{"compound": "the reaction NiCp(NO)* → Ni(cyclo[CCHCHCHCH])(NO)* + H* on Al-terminated Ni2Al3(10-11)", "method": "RPBE//rev-vdW-DF2", "remark": "this method puts whole depositions too far uphill", "reaction energy (each species adsorbed separately) [eV]": 0.07}
{"compound": "H/Ge(110) surface, H-covered everywhere but the reaction site", "system": "reaction SiH2CH3* + H* → SiH2* + CH4(g) (elimination from an adsorbed fragment; the group's CH3 leaves with the other site's H) at two bonded surface atoms (Ge-SiH2CH3 and Ge-H), A = 1.36 nm² per surface cell", "method": "HSE06-D3(BJ)//r2SCAN+rVV10", "remark": "not checked against measurements; other bonds change too", "reaction energy (to the separated products) [eV]": 1.46, "reaction energy (to the adsorbed products, before desorption) [eV]": 1.32, "desorption energy of the gaseous product [eV]": 0.14}
{"compound": "SiO₂(101) (α-cristobalite, 4.9 single silanols/nm²)", "system": "reaction O-Al(NMe2)2* + H2O → O-Al(NMe2)(OH)* + HNMe2 (co-reactant's ligand exchange; following O-H* + Al(NMe2)3 → O-Al(NMe2)2* + HNMe2; the grafted Al is bonded to one O and one OH of the surface), in-plane supercell area of 1.63 nm²", "method": "HSE06-D3(BJ)//r2SCAN+rVV10 with a ωB97M-V cluster correction", "remark": "not checked against measurements", "reaction energy (from the separated reactants to the adsorbed products, before desorption) [eV]": -1.81}
{"compound": "cyclo[C(CHO)CHCHCHCH]* + O* → cyclo[C(CO)CHCHCHCH]* + OH* on Ir(100)", "method": "optB88-vdW//rev-vdW-DF2", "remark": "not checked against measurements", "reaction energy (each species adsorbed separately) [eV]": -0.20}
{"compound": "hydroxylated anatase TiO₂(001) (4.7 terminal OH nm⁻²)", "system": "reaction O-H* + O-Ti(C5Me5)(OMe)2* → (O)2Ti(C5Me5)(OMe)* + MeOH (later ligand exchange; following O-H* + Ti(C5Me5)(OMe)3 → O-Ti(C5Me5)(OMe)2* + MeOH; the grafted Ti is bonded to one O of the surface), A = 1.28 nm² per surface cell", "method": "ωB97M-V//r2SCAN+rVV10", "remark": "not checked against measurements", "reaction energy (to the separated products) [eV]": 0.60, "reaction energy (to the separated products, at the best site found) [eV]": 0.36, "reaction energy (to the adsorbed products, before desorption) [eV]": 0.15, "desorption energy of the gaseous product [eV]": 0.45}
{"compound": "otherwise clean 2×1 surface of fully strained Si₀.₅Ge₀.₅(001) on Si, in-plane strain −2.0%", "system": "reaction Si2H5* → SiH2* + SiH3* (decomposition of an adsorbed fragment; the group's SiH3 moves to a surface Si atom that is two bonds from its site, and its Si atom bonds to a surface Ge atom that is two bonds from its site) at the two atoms of one dimer (Si-Si2H5 and Si-H), A = 2.36 nm² per surface cell", "method": "RPBE//r2SCAN+rVV10", "remark": "not checked against measurements; one random arrangement of the alloy; the reference surface isn't in its lowest form", "reaction energy (to the product, at the best site found) [eV]": -0.65}
{"compound": "reaction MoH2Cp2* + H* → MoHCp2* + H2* on Si-terminated Mo5Si3(110)", "method": "RPBE//rev-vdW-DF2", "remark": "this method puts whole depositions too far uphill", "reaction energy (each species adsorbed separately) [eV]": 0.07}
{"compound": "HF(ad) → F(ad) + H(ad) on the Al-terminated D0₂₃ ZrAl₃(110) slab", "method": "r2SCAN+rVV10//rev-vdW-DF2", "remark": "not checked against measurements", "reaction energy (each species adsorbed separately) [eV]": -2.02}
{"compound": "amorphous SiOCN with 11% H (modelled as Si40O40N18C10H14)", "system": "reaction Si-C + CH3OH → Si-OCH3 + H-C of one molecule with one Si-C bond, lowest found in a search over such bonds", "method": "rev-vdW-DF2 on r2SCAN+rVV10 geometries", "remark": "the same calculation in r2SCAN+rVV10 missed its lab check on reaction energies; the glass is a bond-switching model", "reaction energy (from the free gas and the empty glass, negative if favourable) [eV]": -2.64}
{"compound": "HfF₄(100)", "system": "ligand transfer F* + AlCl(CH3)2 → CH3* + AlFCl(CH3), which hands CH3 to a top Hf atom (originally bonded to 6 F; already with 2 CH3 in place of as many F), surface area of 1.52 nm² per cell", "method": "rev-vdW-DF2//r2SCAN+rVV10", "remark": "not checked against measurements; other bonds change too; the product has a lower form", "reaction energy (from the separated reactants to the separated products) [eV]": 1.64, "desorption energy of the gaseous product [eV]": 1.95}
{"compound": "otherwise clean InAs(110) surface", "system": "reaction PH2* + H* → PH* + H2(g) (elimination from an adsorbed fragment; the group's H leaves with the other site's H, and its P atom bonds to that site) at two bonded surface atoms (In-PH2 and As-H), A = 1.57 nm² per surface cell", "method": "HSE06-D3(BJ)//r2SCAN+rVV10", "remark": "not checked against measurements; the surface rearranged as it relaxed", "reaction energy (to the separated products) [eV]": 0.89, "reaction energy (to the adsorbed products, before desorption) [eV]": 0.78, "desorption energy of the gaseous product [eV]": 0.11}
{"compound": "TiO* -> Ti* + O* on TiN(100) terminated by both N and Ti", "method": "RPBE//rev-vdW-DF2", "remark": "this method puts whole depositions too far uphill", "reaction energy (each species adsorbed separately) [eV]": 2.02}
{"compound": "splitting of chemisorbed CH₃CHCH₃ into adsorbed CH₃CCH₃ and a hydrogen adatom on Al-terminated NiAl(100)", "method": "rev-vdW-DF2", "remark": "not checked against measurements", "reaction energy (each species adsorbed separately) [eV]": 0.01}
{"compound": "diamond(100)-(2×1), with one H on each dimer atom", "system": "etch step (*C)CH3 → *CH + CH2(g) (CH2 leaving; once the site has reacted with 2 H2), 1.01 nm² cell", "method": "RPBE//r2SCAN+rVV10", "remark": "r2SCAN+rVV10 missed its lab check on desorption; may include the relief of strain in an etched pit", "reaction energy (to the separated products) [eV]": 1.80}
{"compound": "zinc blende ZnS(110), unpassivated", "system": "etch step *Zn + *SH + HCl(g) → *Zn-Cl + H2S(g) (HCl turning SH into H2S; once the site has reacted with 1 HCl), surface area of 1.22 nm² per cell", "method": "HSE06-D3(BJ)//r2SCAN+rVV10", "remark": "not checked against measurements; the product is barely a minimum", "reaction energy (from the separated reactants to the adsorbed products, before desorption) [eV]": 0.16}
{"compound": "loss of one F atom from adsorbed CH₃F to the Si/Ti-terminated Ti₅Si₃(0001) surface, leaving CH₃* and F*", "method": "RPBE//rev-vdW-DF2", "remark": "not checked against measurements; the program warned about an electronic state", "reaction energy (each species adsorbed separately) [eV]": -3.34}
{"compound": "Hf₂Si₂O₅N₂ in the amorphous state", "system": "reaction Hf-O + HCl → Hf-Cl + H-O of one molecule with one Hf-O bond, at one representative 2.22 Å Hf–O bond, attacked Hf coordinated by 4 O and 2 N, leaving O by 1 Si and 2 Hf at 93° and 135° to that bond", "method": "r2SCAN+rVV10", "remark": "this method missed its lab check on reaction energies; a learned potential made the glass; other bonds change too; the search is unsure in glasses with a metal; the molecule splits at another bond first", "reaction energy (from the free gas and the empty glass, negative if favourable) [eV]": -0.26}
{"compound": "In₂O₃ in the amorphous state", "system": "reaction In-O + HBr → In-Br + H-O of one molecule with one In-O bond, mean from a sample of 3 typical bonds", "method": "PBE0-D3(BJ) on r2SCAN+rVV10 geometries", "remark": "the same calculation in r2SCAN+rVV10 missed its lab check on reaction energies; a learned potential made the glass; the search is unsure in glasses with a metal; many such bonds gave no path; at some sites the attacked bond doesn't fully break; at some sites the energy may include a settling of the glass; at some sites the gap nearly closes, so one determinant may be unreliable", "reaction energy (from the free gas and the empty glass, negative if favourable) [eV]": 0.92}
{"compound": "bare GaAs(110)", "system": "etch step *AsH2 + *AsH → *As + AsH3(g) (AsH3 forming from AsH2 and a neighbouring AsH; once the site has reacted with 3 HF), 1.35 nm² cell", "method": "HSE06-D3(BJ)//r2SCAN+rVV10", "remark": "not checked against measurements; the initial surface may have a lower form; the product's form varies between like surfaces; the reference surface relaxed to a lower form", "reaction energy (to the separated products) [eV]": 1.62, "reaction energy (to the adsorbed products, before desorption) [eV]": 0.42}
{"compound": "HCHO* → CH₂* + O* step on ruthenium(0001) carrying 1.9 preadsorbed 1,3-cyclohexadiene (chd) molecules per nm²", "system": "1.59 nm² cell, chd: 1,3-cyclohexadiene", "method": "r2SCAN+rVV10//rev-vdW-DF2", "remark": "not checked against measurements", "reaction energy (each species adsorbed separately) [eV]": -1.29}
{"compound": "LaAlO₃ in the amorphous state", "system": "reaction Al-O + H2O → Al-OH + H-O of one molecule with one Al-O bond, lowest among the bonds of this kind examined", "method": "r2SCAN+rVV10", "remark": "this method missed its lab check on reaction energies; a learned potential made the glass; the search is unsure in glasses with a metal; the attacked bond doesn't fully break; the energy may include a settling of the glass", "reaction energy (from the free gas and the empty glass, negative if favourable) [eV]": -1.64}
{"compound": "dissociation of SiH₂Br* into SiH₂* and Br* on the Si-terminated HfSi(210) surface (lattice parameters b < c < a)", "method": "optB88-vdW//rev-vdW-DF2", "remark": "not checked against measurements", "reaction energy (each species adsorbed separately) [eV]": -0.37}
{"compound": "Ru(CH₃)Cl₃ + H → RuCl₃ + CH₄ reaction with all species adsorbed on Al/Ru-terminated RuAl(110)", "method": "r2SCAN+rVV10//rev-vdW-DF2", "remark": "this method puts whole depositions too far uphill; the slab's lower magnetic state isn't used", "reaction energy (each species adsorbed separately) [eV]": 0.78}
{"compound": "cyclo[CCH₂CH₂CHCHCH₂CH₂CH]_ads → cyclo[CCH₂CH₂CHCHCH₂CHCH]_ads + H_ads at the rhodium (100) surface", "method": "rev-vdW-DF2", "remark": "not checked against measurements", "reaction energy (each species adsorbed separately) [eV]": -0.59}
{"compound": "amorphous InGaZnO4", "system": "reaction Ga-O + NH3 → Ga-NH2 + H-O of one molecule with one Ga-O bond, at one 1.84 Å bond picked as typical, with the attacked Ga bonded to 4 O, and the leaving O to 2 Ga and 1 Zn at angles of 118° and 122° to the bond", "method": "rev-vdW-DF2 on r2SCAN+rVV10 geometries", "remark": "the same calculation in r2SCAN+rVV10 missed its lab check on reaction energies; a learned potential made the glass; other bonds change too; the search is unsure in glasses with a metal; the attacked bond doesn't fully break", "reaction energy (from the free gas and the empty glass, negative if favourable) [eV]": 2.21}
{"compound": "reaction Al(hfac)I2* → Al(hfac)I* + I* on Al/Cu-terminated θ-CuAl2(101)", "system": "hfac: hexafluoroacetylacetonate", "method": "optB88-vdW//rev-vdW-DF2", "remark": "this method puts whole depositions too far uphill", "reaction energy (each species adsorbed separately) [eV]": -0.74}
{"compound": "loss of one F atom from adsorbed HfNF₂ to the Hf/N-terminated HfN(100) surface, leaving HfNF* and F*", "method": "rev-vdW-DF2", "remark": "this method puts whole depositions too far uphill", "reaction energy (each species adsorbed separately) [eV]": 0.38}
{"compound": "reaction Ir(CH2CHCH2)(CH2CCH2)* → Ir(CH2CHCH2)* + CH2CCH2* on Si-terminated IrSi(011) (axes b < a < c) precovered with 15.3 Si per nm²", "system": "in-plane cell area 1.57 nm²", "method": "r2SCAN+rVV10//rev-vdW-DF2", "remark": "this method puts whole depositions too far uphill; the surface itself rearranges; an adsorbed state may be short-lived; the layer is metastable", "reaction energy (each species adsorbed separately) [eV]": -1.95}
{"compound": "hydroxylated (010) surface of β-Ga₂O₃, with terminal and bridging OH at 5.8 and 5.8 nm⁻² respectively", "system": "etch step *Ga + *OH + HF(g) + NH3(g) → *Ga-F + H2O(g) + NH3(g) (HF turning OH into H2O, with NH3 as the proton's relay), simulation cell of 1.37 nm²", "method": "r2SCAN+rVV10", "remark": "not checked against measurements", "reaction energy (from the separated reactants to the separated products) [eV]": 0.09, "reaction energy (from the separated reactants to the separated products, at the best site found) [eV]": -0.42, "reaction energy (from the separated reactants to the adsorbed products, before desorption) [eV]": -2.22}
{"compound": "otherwise hydrogen-covered InN(0001) surface", "system": "reaction OH* + H* → O* + H2(g) (elimination from an adsorbed fragment; the group's H leaves with the other site's H) at two neighbouring top atoms (In-OH and In-H), θ_H = 0.75 ML, cell area 1.30 nm²", "method": "rev-vdW-DF2//r2SCAN+rVV10", "remark": "not checked against measurements; the surface rearranged as it relaxed", "reaction energy (to the separated products) [eV]": 0.90, "reaction energy (to the adsorbed products, before desorption) [eV]": 0.81, "desorption energy of the gaseous product [eV]": 0.09}
{"compound": "amorphous Si2N2O with 1.7 NH2, 3.4 OH and 3.4 NH per nm²", "system": "etch step (*NH)2(*O)Si(OH) + HF(g) → (*NH)2SiF(OH) + *OH (HF breaking the Si-O back bond), at the Si that starts bonded to O at 1.62, O at 1.66, N at 1.70 and N at 1.73 Å, whose 1.66 Å bond breaks, 1.18 nm² cell", "method": "RPBE//r2SCAN+rVV10", "remark": "not checked against measurements; its edge-sharing tetrahedra may be unusually reactive; one patch of a glass that a learned potential made; one site of one small amorphous model; the product has a lower form; the surface is metastable, as it has a lower form", "reaction energy (from the separated reactants to the product) [eV]": -0.28}
{"compound": "reaction H2* + Cl* → HCl* + H* on Al-terminated Al3Ta(110) precovered with 8.6 Cl per nm²", "system": "in-plane cell area 1.4 nm²", "method": "rev-vdW-DF2", "remark": "not checked against measurements; the surface itself rearranges; an adsorbed state may be short-lived; the layer rearranges into a lower form than its reference; the layer has a lower arrangement that the search missed; may include a further rebuilding of the surface", "reaction energy (each species adsorbed separately) [eV]": 0.19}